{"compound": "amorphous oxide of Ga and Zn in the atomic ratio 2:1", "system": "hydroxyl's O at interstitial H (charge +1)", "method": "LAK with a full core hole on r2SCAN geometries", "remark": "such values missed their lab check; a learned potential made the glass; some sites include a lasting rearrangement of the glass", "arithmetic mean of the oxygen K-edge onsets of 32 sites (defined at 0.25 Mb, 1 eV spectral broadening, energy axis calibrated with the measured ZnO peak) [eV]": 533.96, "O K-edge XANES onset energy (minimum across 32 sites, 0.25 Mb cross-section criterion, 1 eV broadening, energy scale aligned with the measured ZnO peak) [eV]": 533.20, "highest O K-edge XAS onset energy among 32 sites (at a cross section of 0.25 Mb, broadened by 1 eV, aligned to the experimental ZnO peak) [eV]": 534.72, "spread (1 s.d.) of the X-ray absorption onset at the oxygen K edge among 32 sites [eV]": 0.38, "O K-edge XAS onset energy averaged over the 12 sites coordinated by 2 Ga (at a cross section of 0.25 Mb, broadened by 1 eV, aligned to the experimental ZnO peak) [eV]": 534.07, "O K-edge XANES onset at 0.25 Mb (mean of the 10 sites with 1 Ga and 1 Zn nearest neighbours, broadened by 1 eV, energy scale aligned to the measured ZnO peak) [eV]": 533.79}
{"compound": "amorphous oxide of In and Zn in the atomic ratio 5:1", "system": "O atom (neighbours Zn at 2.00 Å (which has 4 O), In at 2.06 Å (4 O), In at 2.18 Å (6 O), In at 2.33 Å (6 O); 3.22 Å from the defect) at an O vacancy (charge 0; the missing O was bonded to 3 In and 1 Zn; nearest metals In at 1.8 Å, Zn at 2.4 Å, In at 2.6 Å, In at 2.7 Å and In at 3.0 Å), 1 eV broadening, energy scale calibrated to ZnO's measured peak", "method": "LAK with a full core hole on r2SCAN geometries", "remark": "such values missed their lab check; a learned potential made the glass; it may ionize in a larger cell", "O K-edge absorption onset at a cross section of 0.25 Mb [eV]": 531.28, "E_centroid (O K-edge XAS, 528–548 eV) [eV]": 538.49, "photon energy of the 1st of 3 absorption maxima at the oxygen K edge [eV]": 533.2, "O K-edge absorption peak energy (2nd of 3 peaks) [eV]": 539.1, "O K-edge XAS peak energy E_peak (3rd of 3) [eV]": 542.8}
{"compound": "amorphous In-Ga-Zn oxide (In:Ga:Zn = 1:3:2)", "system": "O atom (neighbours Ga at 1.85 Å (which has 4 O), Zn at 1.88 Å (4 O), Ga at 1.92 Å (4 O)), defect-free, quenched sample 8, 1 eV broadening, energy scale calibrated to ZnO's measured peak", "method": "r2SCAN with a full core hole", "remark": "such values missed their lab check; a learned potential made the glass", "O K-edge absorption onset at a cross section of 0.25 Mb [eV]": 532.95, "E_centroid (O K-edge XAS, 528–548 eV) [eV]": 538.70, "photon energy of the 1st of 3 absorption maxima at the oxygen K edge [eV]": 535.0, "O K-edge absorption peak energy (2nd of 3 peaks) [eV]": 538.0, "O K-edge XAS peak energy E_peak (3rd of 3) [eV]": 545.0}
{"compound": "amorphous oxide of In and Zn in the atomic ratio 1:5", "system": "O atom (neighbours Zn at 1.90 Å (which has 3 O), Zn at 1.98 Å (4 O), Zn at 2.02 Å (4 O), In at 2.44 Å (6 O); 2.45 Å from the defect) at an O vacancy (charge +2; the missing O was bonded to 4 Zn; nearest metals Zn at 2.0 Å, Zn at 2.1 Å, Zn at 2.3 Å, Zn at 2.5 Å and Zn at 3.3 Å), 1 eV broadening, energy scale calibrated to ZnO's measured peak", "method": "r2SCAN with a full core hole", "remark": "such values missed their lab check; a learned potential made the glass; includes a lasting rearrangement of the glass", "O K-edge absorption onset at a cross section of 0.25 Mb [eV]": 531.32, "E_centroid (O K-edge XAS, 528–548 eV) [eV]": 538.29, "photon energy of the 1st of 3 absorption maxima at the oxygen K edge [eV]": 533.9, "O K-edge absorption peak energy (2nd of 3 peaks) [eV]": 537.6, "O K-edge XAS peak energy E_peak (3rd of 3) [eV]": 543.0}
{"compound": "amorphous InGaZnO4 cooled from the melt at 270 K/ps", "system": "O atom (of a hydroxyl; neighbours Ga at 2.06 Å (which has 5 O), Zn at 2.14 Å (5 O), In at 2.17 Å (6 O); H at 0.964 Å; 0.96 Å from the defect) at interstitial H (charge +1; as a hydroxyl; nearest metals Ga at 2.3 Å, In at 2.5 Å, Ga at 2.5 Å, Zn at 2.6 Å and Ga at 2.7 Å), 1 eV broadening, energy scale calibrated to ZnO's measured peak", "method": "LAK with a full core hole on r2SCAN geometries", "remark": "such values missed their lab check; a learned potential made the glass", "O K-edge absorption onset at a cross section of 0.25 Mb [eV]": 533.57, "E_centroid (O K-edge XAS, 528–548 eV) [eV]": 539.61, "photon energy of the 1st of 3 absorption maxima at the oxygen K edge [eV]": 535.5, "O K-edge absorption peak energy (2nd of 3 peaks) [eV]": 541.3, "O K-edge XAS peak energy E_peak (3rd of 3) [eV]": 544.9}
{"compound": "amorphous oxide of In and Ga in the atomic ratio 1:5", "system": "O atom (of those within 4 Å) whose 1s level changes most at an O vacancy (charge 0)", "method": "r2SCAN with a full core hole", "remark": "such values missed their lab check; a learned potential made the glass; some sites include a lasting rearrangement of the glass", "arithmetic mean of the oxygen K-edge onsets of 32 sites (defined at 0.25 Mb, 1 eV spectral broadening, energy axis calibrated with the measured ZnO peak) [eV]": 532.08, "O K-edge XANES onset energy (minimum across 32 sites, 0.25 Mb cross-section criterion, 1 eV broadening, energy scale aligned with the measured ZnO peak) [eV]": 531.16, "highest O K-edge XAS onset energy among 32 sites (at a cross section of 0.25 Mb, broadened by 1 eV, aligned to the experimental ZnO peak) [eV]": 533.06, "spread (1 s.d.) of the X-ray absorption onset at the oxygen K edge among 32 sites [eV]": 0.52, "O K-edge XAS onset energy averaged over the 4 sites coordinated by 2 Ga (at a cross section of 0.25 Mb, broadened by 1 eV, aligned to the experimental ZnO peak) [eV]": 531.42, "O K-edge XAS onset energy averaged over the 15 sites coordinated by 3 Ga (at a cross section of 0.25 Mb, broadened by 1 eV, aligned to the experimental ZnO peak) [eV]": 532.31}
{"compound": "amorphous 1:1:2 indium-gallium-zinc oxide", "system": "O atom (neighbours Ga at 1.84 Å (which has 4 O), Zn at 1.91 Å (4 O), Zn at 1.93 Å (4 O)), defect-free, quenched sample 5, 1 eV broadening, energy scale calibrated to ZnO's measured peak", "method": "r2SCAN with half a core hole", "remark": "such values missed their lab check; a learned potential made the glass", "O K-edge absorption onset at a cross section of 0.25 Mb [eV]": 532.06, "E_centroid (O K-edge XAS, 528–548 eV) [eV]": 538.98, "O K-edge absorption peak energy (single peak) [eV]": 538.0}
{"compound": "amorphous In-Ga-Zn oxide (In:Ga:Zn = 2:1:3)", "system": "O atom (neighbours Ga at 1.87 Å (which has 4 O), Ga at 1.92 Å (4 O), Zn at 2.00 Å (4 O); 1.8 Å from the defect) at an O vacancy (charge +2; the missing O was bonded to 1 In, 1 Ga and 2 Zn; nearest metals Zn at 2.2 Å, Ga at 2.3 Å, Zn at 2.4 Å, In at 2.6 Å and Zn at 3.4 Å), 1 eV broadening, energy scale calibrated to ZnO's measured peak", "method": "LAK with a full core hole on r2SCAN geometries", "remark": "such values missed their lab check; a learned potential made the glass", "O K-edge absorption onset at a cross section of 0.25 Mb [eV]": 532.19, "E_centroid (O K-edge XAS, 528–548 eV) [eV]": 538.47, "photon energy of the 1st of 2 absorption maxima at the oxygen K edge [eV]": 534.0, "O K-edge absorption peak energy (2nd of 2 peaks) [eV]": 538.2}
{"compound": "amorphous In-Zn oxide (In:Zn = 2:1)", "system": "O atom (neighbours In at 2.09 Å (which has 5 O), In at 2.15 Å (6 O), In at 2.18 Å (5 O), In at 2.31 Å (6 O); 2.48 Å from the defect) at an O vacancy (charge +2; the missing O was bonded to 4 In; nearest metals In at 2.1 Å, In at 2.3 Å, In at 2.5 Å, In at 2.6 Å and In at 3.3 Å), 1 eV broadening, energy scale calibrated to ZnO's measured peak", "method": "r2SCAN with a full core hole", "remark": "such values missed their lab check; a learned potential made the glass", "O K-edge absorption onset at a cross section of 0.25 Mb [eV]": 531.31, "E_centroid (O K-edge XAS, 528–548 eV) [eV]": 538.13, "photon energy of the 1st of 3 absorption maxima at the oxygen K edge [eV]": 533.2, "O K-edge absorption peak energy (2nd of 3 peaks) [eV]": 537.2, "O K-edge XAS peak energy E_peak (3rd of 3) [eV]": 539.6}
{"compound": "amorphous 1:4:1 indium-gallium-zinc oxide", "system": "O atom (neighbours Ga at 1.79 Å (which has 4 O), Ga at 1.84 Å (4 O), Ga at 1.93 Å (5 O); 2.23 Å from the defect) at an O vacancy (charge +2; the missing O was bonded to 3 Ga; nearest metals Ga at 2.4 Å, Ga at 2.7 Å, Ga at 2.9 Å, Ga at 3.3 Å and Ga at 3.5 Å), 1 eV broadening, energy scale calibrated to ZnO's measured peak", "method": "LAK with a full core hole on r2SCAN geometries", "remark": "such values missed their lab check; a learned potential made the glass", "O K-edge absorption onset at a cross section of 0.25 Mb [eV]": 533.08, "E_centroid (O K-edge XAS, 528–548 eV) [eV]": 538.94, "photon energy of the 1st of 3 absorption maxima at the oxygen K edge [eV]": 534.8, "O K-edge absorption peak energy (2nd of 3 peaks) [eV]": 536.4, "O K-edge XAS peak energy E_peak (3rd of 3) [eV]": 541.3}
{"compound": "amorphous In-Ga-Zn oxide (In:Ga:Zn = 2:2:1)", "system": "O atom (neighbours Ga at 1.85 Å (which has 4 O), Ga at 1.91 Å (5 O), In at 2.27 Å (6 O)), defect-free, quenched sample 5, 1 eV broadening, energy scale calibrated to ZnO's measured peak", "method": "r2SCAN with half a core hole", "remark": "such values missed their lab check; a learned potential made the glass", "O K-edge absorption onset at a cross section of 0.25 Mb [eV]": 532.59, "E_centroid (O K-edge XAS, 528–548 eV) [eV]": 538.79, "photon energy of the 1st of 4 absorption maxima at the oxygen K edge [eV]": 534.7, "O K-edge absorption peak energy (2nd of 4 peaks) [eV]": 538.1, "O K-edge XAS peak energy E_peak (3rd of 4) [eV]": 540.4, "position of the 4th of 4 absorption peaks at the O K edge [eV]": 543.2}
{"compound": "amorphous 3:2:1 indium-gallium-zinc oxide", "system": "O atom (neighbours In at 2.09 Å (which has 6 O), In at 2.12 Å (6 O), In at 2.32 Å (6 O), In at 2.33 Å (5 O)), defect-free, quenched sample 8, 1 eV broadening, energy scale calibrated to ZnO's measured peak", "method": "r2SCAN with half a core hole", "remark": "such values missed their lab check; a learned potential made the glass", "O K-edge absorption onset at a cross section of 0.25 Mb [eV]": 531.23, "E_centroid (O K-edge XAS, 528–548 eV) [eV]": 538.31, "photon energy of the 1st of 3 absorption maxima at the oxygen K edge [eV]": 533.3, "O K-edge absorption peak energy (2nd of 3 peaks) [eV]": 538.4, "O K-edge XAS peak energy E_peak (3rd of 3) [eV]": 543.8}
{"compound": "amorphous 2:3:1 indium-gallium-zinc oxide", "system": "O atom (neighbours Ga at 1.85 Å (which has 4 O), Zn at 1.98 Å (5 O), In at 2.07 Å (4 O)), defect-free, quenched sample 2, 1 eV broadening, energy scale calibrated to ZnO's measured peak", "method": "r2SCAN with half a core hole", "remark": "such values missed their lab check; a learned potential made the glass", "O K-edge absorption onset at a cross section of 0.25 Mb [eV]": 532.07, "E_centroid (O K-edge XAS, 528–548 eV) [eV]": 538.64, "photon energy of the 1st of 3 absorption maxima at the oxygen K edge [eV]": 535.6, "O K-edge absorption peak energy (2nd of 3 peaks) [eV]": 537.4, "O K-edge XAS peak energy E_peak (3rd of 3) [eV]": 541.8}
{"compound": "amorphous oxide of In and Zn in the atomic ratio 1:2", "system": "O atom (neighbours In at 2.06 Å (which has 5 O), In at 2.08 Å (4 O), In at 2.09 Å (5 O)), defect-free, quenched sample 2, 1 eV broadening, energy scale calibrated to ZnO's measured peak", "method": "LAK with a full core hole on r2SCAN geometries", "remark": "such values missed their lab check; a learned potential made the glass", "O K-edge absorption onset at a cross section of 0.25 Mb [eV]": 531.54, "E_centroid (O K-edge XAS, 528–548 eV) [eV]": 538.16, "photon energy of the 1st of 3 absorption maxima at the oxygen K edge [eV]": 533.2, "O K-edge absorption peak energy (2nd of 3 peaks) [eV]": 537.1, "O K-edge XAS peak energy E_peak (3rd of 3) [eV]": 544.7}
{"compound": "amorphous 1:3:6 indium-gallium-zinc oxide", "system": "O atom (neighbours Zn at 1.96 Å (which has 4 O), Zn at 1.97 Å (4 O), Ga at 2.01 Å (5 O), In at 2.13 Å (5 O)), defect-free, quenched sample 5, 1 eV broadening, energy scale calibrated to ZnO's measured peak", "method": "r2SCAN with a full core hole", "remark": "such values missed their lab check; a learned potential made the glass", "O K-edge absorption onset at a cross section of 0.25 Mb [eV]": 532.16, "E_centroid (O K-edge XAS, 528–548 eV) [eV]": 538.89, "photon energy of the 1st of 5 absorption maxima at the oxygen K edge [eV]": 534.1, "O K-edge absorption peak energy (2nd of 5 peaks) [eV]": 538.2, "O K-edge XAS peak energy E_peak (3rd of 5) [eV]": 539.7, "position of the 4th of 5 absorption peaks at the O K edge [eV]": 542.2}
{"compound": "amorphous Ga-Zn oxide (Ga:Zn = 5:1)", "system": "O atom (neighbours Ga at 1.91 Å (which has 5 O), Zn at 1.92 Å (5 O), Ga at 2.07 Å (5 O), Zn at 2.13 Å (5 O); 3.68 Å from the defect) at an O vacancy (charge 0; the missing O was bonded to 3 Ga; nearest metals Ga at 1.6 Å, Ga at 1.7 Å, Ga at 2.1 Å, Zn at 2.8 Å and Ga at 3.0 Å), 1 eV broadening, energy scale calibrated to ZnO's measured peak", "method": "r2SCAN with a full core hole", "remark": "such values missed their lab check; a learned potential made the glass", "O K-edge absorption onset at a cross section of 0.25 Mb [eV]": 531.96, "E_centroid (O K-edge XAS, 528–548 eV) [eV]": 539.08, "photon energy of the 1st of 2 absorption maxima at the oxygen K edge [eV]": 533.4, "O K-edge absorption peak energy (2nd of 2 peaks) [eV]": 540.3}
{"compound": "amorphous 1:2:1 indium-gallium-zinc oxide", "system": "O atom (of a hydroxyl; neighbours In at 2.17 Å (which has 5 O), In at 2.26 Å (6 O), Zn at 2.26 Å (5 O); H at 0.971 Å; 0.97 Å from the defect) at interstitial H (charge +1; as a hydroxyl; nearest metals In at 2.6 Å, Zn at 2.7 Å, In at 2.8 Å, Zn at 2.9 Å and In at 3.0 Å), 1 eV broadening, energy scale calibrated to ZnO's measured peak", "method": "r2SCAN with half a core hole", "remark": "such values missed their lab check; a learned potential made the glass", "O K-edge absorption onset at a cross section of 0.25 Mb [eV]": 533.48, "E_centroid (O K-edge XAS, 528–548 eV) [eV]": 539.67, "O K-edge absorption peak energy (single peak) [eV]": 537.9}
{"compound": "a-Ga2O3", "system": "O atom (neighbours Ga at 1.90 Å (which has 5 O), Ga at 1.90 Å (5 O), Ga at 1.95 Å (6 O)), defect-free, quenched sample 8, 1 eV broadening, energy scale calibrated to ZnO's measured peak", "method": "LAK with a full core hole on r2SCAN geometries", "remark": "such values missed their lab check; a learned potential made the glass", "O K-edge absorption onset at a cross section of 0.25 Mb [eV]": 532.31, "E_centroid (O K-edge XAS, 528–548 eV) [eV]": 539.23, "photon energy of the 1st of 2 absorption maxima at the oxygen K edge [eV]": 533.9, "O K-edge absorption peak energy (2nd of 2 peaks) [eV]": 540.8}
{"compound": "amorphous 4:1:1 indium-gallium-zinc oxide", "system": "O atom (neighbours Ga at 1.86 Å (which has 4 O), Ga at 1.95 Å (4 O), Zn at 2.05 Å (4 O), In at 2.26 Å (6 O)), defect-free, quenched sample 7, rearranged to a lower form, 1 eV broadening, energy scale calibrated to ZnO's measured peak", "method": "LAK with a full core hole on r2SCAN geometries", "remark": "such values missed their lab check; a learned potential made the glass", "O K-edge absorption onset at a cross section of 0.25 Mb [eV]": 532.69, "E_centroid (O K-edge XAS, 528–548 eV) [eV]": 538.78, "photon energy of the 1st of 2 absorption maxima at the oxygen K edge [eV]": 534.5, "O K-edge absorption peak energy (2nd of 2 peaks) [eV]": 539.2}
{"compound": "amorphous In-Ga-Zn oxide (In:Ga:Zn = 3:1:1)", "system": "O atom (neighbours Zn at 1.91 Å (which has 4 O), Zn at 2.04 Å (5 O), In at 2.11 Å (5 O), In at 2.24 Å (6 O)), defect-free, quenched sample 8, 1 eV broadening, energy scale calibrated to ZnO's measured peak", "method": "r2SCAN with half a core hole", "remark": "such values missed their lab check; a learned potential made the glass", "O K-edge absorption onset at a cross section of 0.25 Mb [eV]": 531.93, "E_centroid (O K-edge XAS, 528–548 eV) [eV]": 538.82, "photon energy of the 1st of 4 absorption maxima at the oxygen K edge [eV]": 533.9, "O K-edge absorption peak energy (2nd of 4 peaks) [eV]": 535.8, "O K-edge XAS peak energy E_peak (3rd of 4) [eV]": 540.8, "position of the 4th of 4 absorption peaks at the O K edge [eV]": 545.1}
{"compound": "amorphous oxide of Ga and Zn in the atomic ratio 1:5", "system": "mean spectrum of 8 random O atoms, defect-free, quenched sample 6, 1 eV broadening, energy scale calibrated to ZnO's measured peak", "method": "r2SCAN with a full core hole", "remark": "such values missed their lab check; a learned potential made the glass", "O K-edge absorption onset at a cross section of 0.25 Mb [eV]": 532.25, "E_centroid (O K-edge XAS, 528–548 eV) [eV]": 538.55, "O K-edge absorption peak energy (single peak) [eV]": 535.0}
{"compound": "amorphous oxide of In and Ga in the atomic ratio 1:2", "system": "O atom (neighbours Ga at 1.85 Å (which has 4 O), Ga at 1.89 Å (4 O), Ga at 2.05 Å (5 O); 2.8 Å from the defect) at an O vacancy (charge +2; the missing O was bonded to 1 In and 2 Ga; nearest metals In at 2.1 Å, Ga at 2.2 Å, Ga at 2.4 Å, Ga at 3.0 Å and Ga at 3.7 Å), 1 eV broadening, energy scale calibrated to ZnO's measured peak", "method": "LAK with a full core hole on r2SCAN geometries", "remark": "such values missed their lab check; a learned potential made the glass; includes a lasting rearrangement of the glass", "O K-edge absorption onset at a cross section of 0.25 Mb [eV]": 532.14, "E_centroid (O K-edge XAS, 528–548 eV) [eV]": 538.89, "photon energy of the 1st of 4 absorption maxima at the oxygen K edge [eV]": 534.5, "O K-edge absorption peak energy (2nd of 4 peaks) [eV]": 539.7, "O K-edge XAS peak energy E_peak (3rd of 4) [eV]": 541.4, "position of the 4th of 4 absorption peaks at the O K edge [eV]": 547.0}
{"compound": "amorphous oxide of In and Ga in the atomic ratio 2:1", "system": "O atom (neighbours Ga at 1.86 Å (which has 4 O), Ga at 2.08 Å (4 O), In at 2.13 Å (5 O), In at 2.47 Å (6 O); 2.46 Å from the defect) at an O vacancy (charge 0; the missing O was bonded to 1 In and 2 Ga; nearest metals In at 1.8 Å, Ga at 1.8 Å, Ga at 2.7 Å, Ga at 3.0 Å and In at 3.6 Å), 1 eV broadening, energy scale calibrated to ZnO's measured peak", "method": "r2SCAN with half a core hole", "remark": "such values missed their lab check; a learned potential made the glass; the structure isn't a minimum in HSE06; it may ionize in a larger cell", "O K-edge absorption onset at a cross section of 0.25 Mb [eV]": 531.61, "E_centroid (O K-edge XAS, 528–548 eV) [eV]": 538.63, "photon energy of the 1st of 4 absorption maxima at the oxygen K edge [eV]": 533.4, "O K-edge absorption peak energy (2nd of 4 peaks) [eV]": 535.6, "O K-edge XAS peak energy E_peak (3rd of 4) [eV]": 538.2, "position of the 4th of 4 absorption peaks at the O K edge [eV]": 540.4}
{"compound": "amorphous oxide of Ga and Zn in the atomic ratio 1:2", "system": "O atom (neighbours Ga at 1.92 Å (which has 5 O), Zn at 1.93 Å (4 O), Zn at 1.94 Å (4 O)), defect-free, quenched sample 2, 1 eV broadening, energy scale calibrated to ZnO's measured peak", "method": "r2SCAN with half a core hole", "remark": "such values missed their lab check; a learned potential made the glass", "O K-edge absorption onset at a cross section of 0.25 Mb [eV]": 531.66, "E_centroid (O K-edge XAS, 528–548 eV) [eV]": 538.94, "photon energy of the 1st of 3 absorption maxima at the oxygen K edge [eV]": 534.0, "O K-edge absorption peak energy (2nd of 3 peaks) [eV]": 537.5, "O K-edge XAS peak energy E_peak (3rd of 3) [eV]": 545.6}